We ran DD-PBE0 on HSE06 geometries on an In(Ga)-Va(Ga) pair in beta-gallium oxide [C2/m] (charge -2, spin 1/2, on the Ga site with 4 O at a mean 1.84 Å and the Ga site with 6 O at a mean 2.00 Å, about Cs symmetry, nucleus: Ga with 4 O at 1.83 to 1.87 Å, 4.29 Å from the atom with the most spin) and found that its ⁶⁹Ga quadrupolar coupling constant CQ is 14.4 MHz and its net spin within the atom's Voronoi cell is 0.000 electrons.
When an O atom (bonded to 1 In, 1 Ga and 1 Zn; 3.24 Å from the defect) at interstitial H (charge -1; as a hydroxyl; nearest metals Zn at 2.2 Å, In at 2.4 Å, Zn at 2.4 Å, Zn at 2.7 Å and Zn at 3.0 Å) in In-Ga-Zn oxide (amorphous, 1:1:2 metal atomic ratio) is calculated with HSE06 on r2SCAN geometries (remark: such values missed their lab check; a learned potential made the glass; it may ionize in a larger cell; metals trap two of the electrons, and in HSE06 such forms are almost never as stable as charge +1; the sign means little, as η is near 1), the NQCC C_Q for ¹⁷O is -4.58 MHz.
We ran HSE06 on r2SCAN geometries on an In atom (bonded to 6 O; 2.92 Å from the defect) at interstitial H (charge +1; as a hydroxyl; nearest metals Ga at 2.5 Å, Ga at 2.6 Å, In at 2.8 Å, Ga at 2.8 Å and In at 2.9 Å) in a-In-Ga-O (cation ratio In:Ga = 1:5) (remark: such values missed their lab check, which had only other elements; a learned potential made the glass) and found that its QCC C_Q for In-115 is -274 MHz.
When NH4⁺-assisted Si–N cleavage by aqueous HF2⁻ in the Si(CH3)(OH)2-NHSiH3 model of SiCN (3 extra explicit H2O, [preassociated etchant] = 1 M, associative mechanism) is calculated with r2SCAN-D4/SMD//B3LYP-D4 (remark: this method missed its lab check; ωB97M-V's Si-N barriers are far below those from measured etch rates), the Gibbs energy of activation at 25 °C taken as the largest increase from the reactants or any preceding minimum is 54.0 kJ mol⁻¹ and the log10(k_Eyring/s⁻¹) per bond at 25 °C with 1 mol/L pre-associated etchant is 3.3.
We ran HISS + transition-state theory with a kT/h prefactor on near-interfacial V_O in an amorphous La2O3/SiO2 bilayer, both layers amorphous (1.5 Å into the amorphous La2O3 from interface 2, total charge +1, reaction: H in the O vacancy → the vacancy + H on a nearby anion) (remark: one path at one site in one model; a lower spin state wasn't relaxed; not checked against measurements) and found that its log10 of the forward rate constant (s⁻¹) from the ZPE-corrected barrier at 125 °C is -22.2, its log10 of the forward rate constant (s⁻¹) from the ZPE-corrected barrier at 400 °C is -7.6, its decadic logarithm of the ZPVE-corrected rate constant of the reverse reaction in s⁻¹ at 125 °C is 5.9 and its decadic logarithm of the ZPVE-corrected rate constant of the reverse reaction in s⁻¹ at 400 °C is 9.0.
When gaseous Pt(OAc)2 (name: bis(acetato)platinum) is calculated with G0W0@ωB97X-D3(BJ)//ωB97X-D3(BJ) (remark: not checked against measurements), the IE of occupied level 13, numbered from the top with degenerate levels merged is 14.9 eV, the IE of occupied level 14, numbered from the top with degenerate levels merged is 16.5 eV, the IE of occupied level 15, numbered from the top with degenerate levels merged is 16.6 eV, the IE of occupied level 16, numbered from the top with degenerate levels merged is 16.9 eV, the IE of occupied level 17, numbered from the top with degenerate levels merged is 17.3 eV and the IE of occupied level 18, numbered from the top with degenerate levels merged is 18.9 eV.
We ran r2SCAN+rVV10 on a 5-atom Ti cluster on α-cristobalite SiO2(101) with 4.9 single silanols per nm² (remark: this method missed its lab check; reactions weren't searched for, so a lower one may exist) and found that its energy of the surface-bond-breaking configuration relative to the lowest-energy intact configuration is -8.58 eV.
When a substrate-free HfO2 film with a thickness of 8 cation layers, cut parallel to the (101) plane of the polar Pca21 crystal (polar axis along c, 1 O per surface replaced by 2 Cl each, per 36 Å² cell) is calculated with r2SCAN+rVV10 (remark: not checked against measurements; includes the effect of the field from its faces' net charge; it may have no barrier to the lower form; only metastable), the excess stress per surface in the direction of the 5.01 Å cell edge (positive values tensile) is -2.48 N/m, the surface excess stress per side of the slab, at right angles to the 5.01 Å cell axis (negative if compressive) is 0.88 N/m and the magnitude of the excess stress σxy per face (x along the 5.01 Å cell edge) is 0.64 N/m.
When P diffusion along the Cu(111)/β-Si3N4(0001) coincidence interface (9:1 coincidence cell, rotation angle 0°, Si3N4 strained by -0.3% and -0.3%) is calculated with DFT (PBEsol) (remark: the same calculation in r2SCAN missed its lab check; an idealized interface), the segregation energy from the Cu lattice interior, most stable bulk site as reference (negative = stable segregation) is -0.47 eV.
We ran r2SCAN+rVV10 on a gain peak (mostly the symmetric B-H stretch of BH2 bonded to Si) in the infrared difference spectrum (after less before, reacting groups only, field normal to the surface, 20 cm-1 line width) of the step BH3(g) → BH2* + H* (at the two atoms of one dimer (bare Si and bare Si)) on clean Si0.25Ge0.75(001)(2×1) (2.5 nm² supercell) (remark: not checked against measurements; the product may have lower forms) and found that its IR intensity increase ΔI per cell, as one line of the same peak height is 27 km/mol.
We ran PBEsol on r2SCAN geometries on one impact of a neutral 5 eV Cl atom on β-Si3N4(0001), bare and reconstructed (normal incidence, impact line 1.78 Å from a N atom 0.8 Å below the top and 0.46 Å from a Si atom 1.9 Å below the top, slab at 0 K, at peak force on the projectile) (remark: not checked against measurements; one trajectory, not a mean) and found that its E_pot relative to the resting slab plus the isolated projectile is 2.40 eV.
We ran rev-vdW-DF2 on the reaction (CH3)3CNH2* → CH3C(CH2)(CH3)NH2* + H* on Ru(0001) precovered with 1.3 dmpd per nm² (1.59 nm² cell, dmpd: 2,4-dimethylpentadienyl) (remark: this method missed its lab check on clean surfaces' barriers; the clean surface's cell may differ in width) and found that its change in transition-state energy from the clean surface, with both energies relative to the gas is 0.29 eV.
When a Cr(La) center in hexagonal lanthanum oxide [P-3m1] (net magnetization 1 μB (q = +4), 0 μB (q = +3)) is calculated with DD-r2SCAN (remark: an unsure charge correction; the host also self-traps holes; such values missed their lab check), the E_abs for hole photoemission to the valence band from q = +4 (vertical) is 2.01 eV.
When an ordered monolayer of the carboxylic acid C3H6O2 (R-COOH → RCOO* + ½ H2, R = ethyl) on clean RuAl(110) surface (3.99 molecules/nm², 1 per cell) is calculated with rev-vdW-DF2 (remark: this kind of calculation missed its lab check; r2SCAN+rVV10's magnetism here may be an artefact; such changes were mostly too negative), the work function change upon coating is -1.20 eV.
We ran DD-PBE0 on HSE06 geometries on a Li(Zn)-F(i) pair in IGZO [P2/m] (Ga and Zn ordered in rows, charge +1, spin 3/2, about C1 symmetry, nucleus: O with 1 Ga at 1.89 Å and 2 Zn at 2.00 to 2.02 Å, 5.77 Å from the atom with the most spin) and found that its isotropic ¹⁷O HFCC is -19.7 MHz, its uniaxial hyperfine constant b of the oxygen-17 nucleus (A∥ = a + 2b) is -26.2 MHz, its quadrupolar coupling constant χ of oxygen-17 is -6.73 MHz and its net spin within the atom's Voronoi cell is 0.476 electrons.
We ran r2SCAN ΔSCF on HSE06 geometries on an Al atom (bonded to 3 O at 1.78 to 1.86 Å and 1 Al at 2.67 Å; 1.6 Å from the defect's centre; 4.0 Å into the amorphous Al2O3 from the interface) at an O vacancy (charge -2; 5.2 Å into the amorphous Al2O3 from the interface) in a stack of bilayer of a-Al2O3 on top of a-SiO2 (remark: atoms' shifts narrowly missed their lab check; one small model of the interface; the frozen core made Al's shifts 12% off in test molecules) and found that its Al 2p CLS vs. the same atom with the defect absent is -2.55 eV.
When an O atom (neighbours Zn at 1.94 Å (which has 4 O), Zn at 1.98 Å (4 O), Zn at 2.02 Å (3 O), Zn at 2.07 Å (4 O); 2.95 Å from the defect) at an O vacancy holding one H (charge +1; as H on metal; the missing O was bonded to 1 In and 3 Zn; nearest metals Zn at 2.0 Å, Zn at 2.2 Å, In at 2.6 Å, Zn at 2.7 Å and Zn at 3.2 Å) in a-In-Zn-O (cation ratio In:Zn = 1:5) is calculated with DFT (r2SCAN) (remark: such values missed their lab check; a learned potential made the glass), the NQCC C_Q for ¹⁷O is -1.71 MHz and the quadrupole asymmetry parameter η is 0.27.
When tetragonal P42/nmc Hf0.5Zr0.5O2 with Si and Ce substituting 6.25% and 6.25% of the cations, respectively (relaxed lattice parameters and positions (zero stress), one Hf14Zr14Si2Ce2O64 SQS, no configurational averaging) is calculated with r2SCAN+rVV10 (remark: the tetragonal cell is distorted, and is tetragonal only on average), the effective coordination number of Ce is 7.2, the average bond length lav of Ce is 2.291 Å, the effective coordination number of O is 2.9 and the average bond length lav of O is 2.076 Å.
We ran rev-vdW-DF2 on solid Sr(C5Me5)2(thf)2 (molecular crystal, sp. gr. C2/c, Z(primitive) = 4) (remark: this method missed its lab check on differences between like compounds) and found that its zero-point contribution to ΔH_sub is -4.6 kJ mol⁻¹.
When the elementary step AlH(CH3)2* → Al(CH3)2* + H* on the Al/Sc-terminated Al3Sc(111) surface precovered by 2.5 Me-amd nm⁻² (2.03 nm² cell, Me-amd: N,N'-dimethylacetamidinate) is calculated with rev-vdW-DF2 (remark: this method missed its lab check on clean surfaces' barriers), the activation energy from the adsorbed reactant is 0.06 eV, the reverse reaction barrier with respect to separately adsorbed products is 0.32 eV and the energy of the activated complex relative to the reactant in the gas phase is -1.57 eV.
When Ge substituting for Al at the Σ3 (112)[1-10] symmetric tilt grain boundary in CsCl-type RhAl (substituting on the most open Al site, one solute atom per 0.87 nm²) is calculated with DFT (r2SCAN) (remark: not checked against measurements), the energy of the segregated solute minus that of the solute on a substitutional site in bulk RhAl is -0.44 eV.
When a BaTiO3-based perovskite alloy with 4 Ca on the Ba sublattice and 4 Zr on the Ti sublattice per 8 formula units (single quasirandom supercell with P1 symmetry at zero stress, pseudocubic axes a, b, c from shortest to longest) is calculated with r2SCAN+rVV10 (remark: not checked against measurements), the length of lattice vector a is 3.981 Å, the b is 4.014 Å, the c-axis lattice constant is 4.083 Å and the unit-cell volume per formula unit (V/Z) is 65.25 Å3.
We ran r2SCAN+rVV10 on Si2H6 adsorbed on GaN(0001), with OH on three in four of the top Ga atoms and H2O on the rest (coverage 0.95 per nm², intact) (remark: the slab has an unscreened polarization field; the surface is metastable, as it has a lower form) and found that its vacuum level shift ΔE_vac due to adsorption is 0.05 eV.
We ran r2SCAN+rVV10 on the SnS-type monolayer Si2STe with Si and S in the upper half and Si and Te in the lower half (polarization flipped uniformly across the cell, lattice held fixed, s = path length covering all atoms) (remark: not checked against measurements) and found that its polar displacement of the metal atoms along the armchair direction at s = 5.2 Å is -0.63 Å.
We ran r2SCAN+rVV10 on O2(ads) on freestanding ML-MoSe2 (molecular adsorption, coverage 0.66 nm⁻²) (remark: at best metastable, as a reacted form is lower in r2SCAN+rVV10) and found that its distortion energy of the surface on adsorption is 0.00 eV, its adsorbate distortion energy is 0.00 eV, its interaction energy between the deformed adsorbate and the deformed surface is -0.11 eV, its E_ads,nl (nonlocal dispersion part of the adsorption energy) is -0.08 eV, its zero-point energy change upon adsorption (ΔZPE) is 0.01 eV and its largest harmonic wavenumber of the adsorbed species is 1619 1/cm.
We ran r2SCAN+rVV10 on the reaction O-AlMe2* + H2O → O-AlMe(OH)* + CH4 (co-reactant's ligand exchange; following O-H* + AlMe3 → O-AlMe2* + CH4; the grafted Al is bonded to one O and one OH of the surface) on amorphous Ta2O5 with 4.7 OH per nm² (1.27 nm² cell) (remark: not checked against measurements; one patch of a glass that a learned potential made) and found that its adsorption energy prior to reaction (negative values indicate binding) is -1.03 eV, its overall reaction energy ΔE (isolated reactants → isolated products) is -1.47 eV, its reaction energy ΔE at the best site sampled, with reactants and products at infinite separation is -1.52 eV, its reaction energy from isolated reactants to adsorbed products (before desorption) is -1.63 eV and its desorption energy E_des of the gaseous product is 0.16 eV.
We ran PBEsol on HSE06 geometries on a Li(Al)-Y(Al) pair in aluminum nitride (charge -1, spin 1/2, about Cs symmetry, nucleus: Al with 4 N at 1.84 to 1.91 Å, 1.84 Å from the atom with the most spin, mean of 2 alike) and found that its ²⁷Al nuclear quadrupole coupling constant (NQCC) is 4.88 MHz and its net spin within the atom's Voronoi cell is 0.000 electrons.
When solute Mo atoms in rhodium silicide [Pnma] (Δμi ≤ 0 and vacancy E_f ≥ 0 as the only bounds on the rich limits, no limits from other compounds) is calculated with PBEsol on r2SCAN geometries (remark: the same calculation in r2SCAN missed its lab check; this route is in doubt), the equilibrium activation energy Q for diffusion via Rh vacancies in the Rh-rich limit, measured from its lowest-energy site is 5.45 eV and the Q (V_Rh mechanism, equilibrium, Si-rich, from the most stable site) is 3.68 eV.
When CH3OH(ads) → CH2OH(ads) + H(ads) on Mo(110) at a CO precoverage of 12.5 nm⁻² (1.12 nm² surface supercell) is calculated with harmonic transition-state theory on RPBE//rev-vdW-DF2 (remark: the reactant is unbound in this method, so this means little), the log10 of the rate constant of the forward reaction in s⁻¹ at 200 °C is -3.0, the log10 of the rate constant of the forward reaction in s⁻¹ at 300 °C is -0.4 and the log10 of the rate constant of the forward reaction in s⁻¹ at 400 °C is 1.5.
When NiSi2(111)/α-quartz SiO2(0001) coincidence interface with Si and O terminations respectively, S on a Si site (one solute per 0.88 nm² of interface, lattice-matched at 7:4 surface cells with a 19.1° twist, mismatch strain of 2.4% and 2.4% taken up by SiO2) is calculated with RPBE (remark: the same calculation in r2SCAN missed its lab check; an idealized interface, with no sites tried inside the SiO2; the partner has distorted; the conductor would break within itself first; the bare oxygen-rich face may have a lower form), the change in ideal work of separation per segregant atom, Rice-Wang thermodynamic model, segregant on the NiSi2 fracture surface (negative if embrittling) is -1.22 eV.
When thermal ALD of Co on Co(0001) from Co(tmeda)Cl2, then CH3CH(CH3)OH (doses: 10 Pa for 2 s then 100 Pa for 10 s, with 5 s purges, tmeda: tetramethylethylenediamine) is calculated with a mean-field microkinetic model on rev-vdW-DF2 (worse than guessing on published processes) (remark: this model missed its lab check; may miss an oxide, with no Hubbard U; the model has no sink for the precursor's carbon, so any that stays limits growth; no growth of Co, with solid C favoured; that may be false, as this functional puts deposition too far uphill), the net per-cycle Co growth at 100 °C is 0.00 atoms/nm² and the net per-cycle Co growth at 200 °C is 0.00 atoms/nm².
We ran HSE06-D3(BJ)//r2SCAN+rVV10 on a neutral Ca atom on Al's site in clean AlN (10-10) (surface cell area 1.23 nm²) (remark: r2SCAN+rVV10 missed its lab check; includes a rearrangement of the surface) and found that its segregation energy from the sixth atomic layer to the top atomic layer, negative if favourable is -3.91 eV, its energy change on moving the atom from the sixth layer to the second layer is -0.73 eV, its total-energy difference E_3rd layer − E_6th layer is -0.80 eV and its layer-6-to-layer-4 segregation energy, negative values favour segregation is -0.75 eV.